W2CrSe4Te2 [P3m1], +1.5% biaxial strain in the (0001) plane, other dimensions held by r2SCAN+rVV10 -> mean NN distance 2.572 Å, minimum distance from Cr to its nearest neighbors 2.605 Å, longest center-to-vertex distance in the Cr coordination polyhedron 2.605 Å
Ba6Cr3O14 (barium chromium oxide) [P3], in the Ba6Mo3O14 lattice by DFT-r2SCAN -> mean NN distance 1.990 Å, first-shell ⟨d⟩ at the Cr site 1.794 Å
OsGaO4 [P21/c], +1% biaxial strain in the (100) plane, other dimensions held by DFT-r2SCAN -> mean NN distance 1.947 Å, minimum distance from Os to its nearest neighbors 1.932 Å, longest center-to-vertex distance in the Os coordination polyhedron 1.998 Å
VO2 [I41/a], on the lattice of NbO2 by DFT-r2SCAN -> mean NN distance 1.789 Å, mean bond length between the V site and its 6 nearest neighbours 2.052 Å
Nb3GeO6 [P6322], in the Nb3SnO6 lattice by DFT-r2SCAN -> mean NN distance 2.146 Å, mean bond length between the Ge site and its 6 nearest neighbours 2.493 Å
Ge5Se6 [R-3m], in the Sn5Se6 lattice by r2SCAN+rVV10 -> mean NN distance 2.703 Å, mean bond length between the Ge site and its 6 nearest neighbours 2.837 Å
PbMnCdF6 [P312], on the lattice of PbMnZnF6 by DFT-PBEsol -> mean NN distance 2.117 Å, mean bond length between the Cd site and its 6 nearest neighbours 2.196 Å
Cu5AgP [P4/mmm], +2.25% shear strain between [110] and [001] by DFT-r2SCAN -> mean NN distance 2.405 Å, minimum distance from Cu to its nearest neighbors 2.315 Å, longest center-to-vertex distance in the Cu coordination polyhedron 3.106 Å
Ba2InSnP [P21/m], on the lattice of Ba2GaSnP by DFT-r2SCAN -> mean NN distance 2.781 Å, first-shell ⟨d⟩ at the In site 2.463 Å
KLiAuAs [R3m], on the lattice of KLiTlAs by DFT-r2SCAN -> mean NN distance 2.762 Å, mean bond length between the Au site and its 6 nearest neighbours 2.590 Å
Nb4TeS7 [P3m1], applied [11-20]–[0001] shear of +3.38% by r2SCAN+D3(BJ) -> mean NN distance 2.493 Å, minimum distance from Nb to its nearest neighbors 2.459 Å, longest center-to-vertex distance in the Nb coordination polyhedron 2.791 Å
Hg2CdSn2S5 (mercury cadmium tin sulfide) [R3m], in the Pb2CdSn2S5 lattice by DFT-r2SCAN -> mean NN distance 2.667 Å, mean bond length between the Hg site and its 6 nearest neighbours 2.905 Å